DFT results

Crystal  Symmetry  Case  Functional  Remark  Result
pristine CoSi2(111) terminated by a complete Si–Co–Si triple layer  -  surface Co atom (bonded to H and 7 Si; 0.6 Å below the adsorbate-free surface's top heavy atom) beside reacted H2S (split into SH (on Co and Si) and H (on Co)), areal coverage of 0.91 per square nanometer  RPBE ΔSCF on r2SCAN+rVV10 geometries  its lab check passed, but had no case like this; other products may be lower  Co 2p3/2 core-level shift with respect to the substrate line -0.01 eV
Rh(C2H4)F5* dissociation into RhF5* and C2H4* on the Al/Rh-terminated RhAl(110) surface  -  -  r2SCAN+rVV10//rev-vdW-DF2  the same calculation in rev-vdW-DF2 missed its lab check; only an estimate, as no saddle converged; further bonds break past the saddle  activation energy (Ea) relative to the adsorbed reactant state 1.04 eV
NiAl (CsCl prototype), Σ3 (111)[1-10] symmetric tilt grain boundary, W on Al site  -  area per solute atom of 0.57 nm²  PBEsol  not checked against measurements  Rice-Wang ΔW_sep per solute, no solute migration to a better surface site after cleavage (< 0 embrittling) 1.82 eV
monoclinic indium gallium zinc oxide  P2/m  complex of a lithium atom occupying a zinc lattice site and the indium vacancy, cation-ordered structure, In site coordinated by 6 O, average distance 2.19 Å, total magnetic moment 1 μB for q = -1 and 2 μB for q = -2, metastable configuration for q = -1  DD-r2SCAN  may be a broken-symmetry spin state; one charge is never the lowest (negative U)  ΔQ (-1/-2) 3.29 amu^½ Å; maximum atomic displacement between charge states -1 and -2 0.20 angstrom